Computed values

In2SbBr in No. 187
functional: r2SCAN+rVV10
DOS within ~0.2 eV of EF: 0.274 states/eV per atom

Pb2SbNbTe6 in No. 164
functional: HSE06
calculated electronic band gap: 0.00 eV

CaPbZr2O6 in No. 25, at 2.5 GPa
functional: PBEsol
me*: 0.89 m₀

Ce2YScO6 in No. 156
functional: PBEsol
magnetization M: 0.20 μB per atom

Fe2CoPt in No. 25, +1.6% biaxial strain in the (001) plane, other dimensions held
functional: PBE
average nearest-neighbor distance: 2.500 Å
smallest first-neighbour distance of cobalt: 2.438 Å
distance from Co to its farthest first-shell neighbor: 2.972 Å

ordered Cd0.5Zn0.5Se in No. 160
functional: PBE
remark: without LO-TO splitting
highest phonon wavenumber at q = 0 (without LO–TO splitting): 198 cm⁻¹

NaLaS2 in No. 166
functional: PBEsol
calculated lowest direct band-gap energy E_dir: 2.865 eV

monoclinic LiBO2, -1% biaxial strain in the (001) plane
functional: GLLB-SC
harmonic mean of the directional hole effective masses: 2.072 m₀

SnMoSe4 in No. 10
functional: PBEsol
DOS within ~0.2 eV of EF: 0.557 states/eV per atom

InGaAl2N4 in No. 111
functional: PBE
calculated lowest direct band-gap energy E_dir: 1.851 eV

TiInP2 in No. 123
functional: LDA
formation energy per atom: -0.40 eV atom⁻¹

FeSi-type RuSi
functional: r²SCAN
volume per atom: 13.0 Å3/atom

TiSn3Te8 in No. 166
functional: PBEsol
volume per atom: 29.9 Å3/atom

ordered Ga0.75Al0.25As in No. 156, at 2 GPa
functional: HSEsol
calculated electronic band gap: 1.32 eV
experiment: Ga0.75Al0.25As (alloy, F-43m): band gap 1.81 eV (film, 300 K, direct, reflectivity)

Sr3BiCoO6 in No. 167
functional: r²SCAN
magnetization M: 0.00 μB per atom

FeCo2Pt in No. 10
functional: revPBE
magnetization M: 1.61 μB per atom

ScInGa2O6 in No. 164, +4.5% shear strain between [0001] and [1-100]
functional: HSE03
calculated lowest direct band-gap energy E_dir: 3.340 eV

HfSnS4 in Pmmn
functional: PW91
remark: doubtful: it includes the strain energy of another functional's geometry
formation energy per atom: -0.86 eV atom⁻¹

Y2CoZn4Pb4 in No. 25
functional: PET-OMat-S (machine-learned potential)
remark: without LO-TO splitting
highest phonon wavenumber at q = 0 (without LO–TO splitting): 187 cm⁻¹

SnTaSeTe3 in No. 156
functional: rev-vdW-DF2
volumetric mass density: 7.499 g/cc
average nearest-neighbor distance: 2.860 Å
a-axis lattice constant: 3.688 Å
c-axis lattice parameter: 14.32 Å
mean bond length between the Sn site and its 6 nearest neighbours: 3.001 Å

YScGe in No. 139
functional: r²SCAN
volume per atom: 23.3 Å3/atom

InGaPAs in No. 156
functional: PET-MAD-S 1.6 (machine-learned potential)
volume per atom: 24.3 Å3/atom

Hf4Zr3N7 in No. 166, +4.5% shear strain between [0001] and [1-100]
functional: r²SCAN
DOS within ~0.4 eV of EF: 0.298 states/eV per atom
energy relative to the unstrained structure: 14.63 meV/atom
stress in shear: 8.801 GPa

Pd8PI in No. 81, +2% uniaxial strain along [110], other dimensions held
functional: PBE
DOS within ~0.2 eV of EF: 0.495 states/eV per atom
energy relative to the unstrained structure: 3.537 meV/atom
uniaxial tensile stress (negative in compression): 3.331 GPa